At the LDA level, Ni_B⁰ (site 3 of 4) in FeCoNi2B4 (space group Pm, monoclinic) (32 atoms/cell) (remark: doubtful: the average over energy may be far from the value at the Fermi level itself, and can even change the other way) shows an electronic DOS in a window of about ±0.4 eV centered on the Fermi energy of 0.480 states/eV per atom.
According to WC, Pb substituting for Sb (4-fold site) in LaPd2Sb2 (space group P4/nmm) (12.5% Pb) has an electronic DOS in a window of about ±0.4 eV centered on the Fermi energy of 0.458 states/eV per atom.
According to LDA (VWN), CoPd2NiGe4 (space group Pm) has an electronic DOS in a window of about ±0.4 eV centered on the Fermi energy of 0.333 states/eV per atom.
According to PBEsol, P_Ge (next to 4 Pb) in SnPb2CGe2 (space group P3m1, trigonal) (dopant: P, 25%) has an electronic DOS in a window of about ±0.4 eV centered on the Fermi energy of 0.311 states/eV per atom.
According to LDA, Zn substituting for Ga in NaLiGaH2 (space group I4mm) (1 in 5) has an electronic DOS in a window of about ±0.4 eV centered on the Fermi energy of 0.117 states/eV per atom.
According to SCAN, HfTaSi (space group Pnma, orthorhombic) has an electronic DOS in a window of about ±0.4 eV centered on the Fermi energy of 0.465 states/eV per atom.
According to PBE+U, P_O (site 3 of 4) in TiV3O8 (space group P2/m, monoclinic) (dopant: P, 12.5%) has an electronic DOS in a window of about ±0.4 eV centered on the Fermi energy of 0.136 states/eV per atom, a spin polarisation of the electronic states near the Fermi level of 47.50 %, a total spin moment ms of the cell of 4.193 μB and a maximum local spin moment of 1.779 μB.
At the r2SCAN level, TaNb3N4 (space group Imm2, orthorhombic) shows an electronic DOS in a window of about ±0.4 eV centered on the Fermi energy of 0.172 states/eV per atom.
At the r2SCAN level, Ga_Pb in PbNi3SnS2 (space group R-3m, rhombohedral) (substituted fraction x = 1/4) (remark: doubtful) shows an electronic DOS in a window of about ±0.4 eV centered on the Fermi energy of 0.477 states/eV per atom.
At the PBEsol level, Ta substituting for Ti in TiNi3As4 (space group P-3m1) (1 in 4) shows an electronic DOS in a window of about ±0.4 eV centered on the Fermi energy of 0.481 states/eV per atom.
According to PBEsol, Al_Pt⁰ in RuCo2PtAl4 (space group Cmmm, orthorhombic) (in-plane biaxial strain of -1.5%, (001)-oriented ({100} in the tetragonal setting), supercell size 32 atoms) has an electronic DOS in a window of about ±0.4 eV centered on the Fermi energy of 0.402 states/eV per atom.
According to r2SCAN, Sc_Y in C14 YOs2 (space group P63/mmc, hexagonal) (dopant: Sc, 8.33%) has an electronic DOS in a window of about ±0.4 eV centered on the Fermi energy of 0.869 states/eV per atom.
At the vdW-DF2 level, P_S (5-fold site) in covellite CuS (substituted fraction x = 1/18) shows an electronic DOS in a window of about ±0.4 eV centered on the Fermi energy of 0.337 states/eV per atom.
According to LDA, W3MoSi8 (space group Pmmm) has an electronic DOS in a window of about ±0.4 eV centered on the Fermi energy of 0.139 states/eV per atom.
At the PBE level, Ir3Al4 (space group C2/m) shows an electronic DOS in a window of about ±0.4 eV centered on the Fermi energy of 0.482 states/eV per atom.
At the PBE level, Hf2CoNiPt2Si4 (space group Cm) shows an electronic DOS in a window of about ±0.4 eV centered on the Fermi energy of 0.562 states/eV per atom.